{"formula": "Ca2MgO3", "sg": "Immm", "xc": "r2SCAN", "magnetic moment [μB/atom]": 0.00}
{"formula": "Ca5Ni9", "sg": "R3m, no. 160", "xc": "r2SCAN", "magnetic moment [μB/atom]": 0.11}
{"formula": "Rh3B7O13Br", "sg": "F-43c, no. 219", "xc": "HSE06", "magnetic moment [μB/atom]": 0.00}
{"formula": "FeCuAsI", "sg": "P21/c", "xc": "r2SCAN+rVV10", "magnetic moment [μB/atom]": 0.00}
{"formula": "LaMnF6", "sg": "P-1, no. 2", "xc": "r2SCAN+U", "magnetic moment [μB/atom]": 0.00}
{"formula": "Y6O8(O2)", "sg": "C2/m, no. 12", "xc": "r2SCANh", "magnetic moment [μB/atom]": 0.00}
{"formula": "MgB12H12", "sg": "R-3", "xc": "r2SCAN", "magnetic moment [μB/atom]": 0.00}
{"formula": "ScRu3Ge", "sg": "P-6, no. 174", "xc": "r2SCAN", "magnetic moment [μB/atom]": 0.00}
{"formula": "Mn2F5", "sg": "Cmcm, no. 63", "xc": "r2SCAN+U", "magnetic moment [μB/atom]": 0.00}
{"formula": "NaV4O8", "sg": "P41", "xc": "r2SCAN+U", "magnetic moment [μB/atom]": 0.38}
{"formula": "Ti2CoPd5", "sg": "Cmcm", "xc": "r2SCAN", "magnetic moment [μB/atom]": 0.10}
{"formula": "Mg3Mn2N4", "sg": "P1, no. 1", "xc": "r2SCAN", "magnetic moment [μB/atom]": 0.00}
{"formula": "HfTa2W4", "sg": "R-3m, no. 166", "xc": "r2SCAN", "magnetic moment [μB/atom]": 0.00}
{"formula": "Co2Zn3Sb4", "sg": "P63/mmc", "xc": "r2SCAN+rVV10", "magnetic moment [μB/atom]": 0.00}
{"formula": "RbSr2AsI2", "sg": "P3, no. 143", "xc": "r2SCAN", "magnetic moment [μB/atom]": 0.00}
{"formula": "ZnWS4", "sg": "I222", "xc": "r2SCAN+rVV10", "magnetic moment [μB/atom]": 0.00}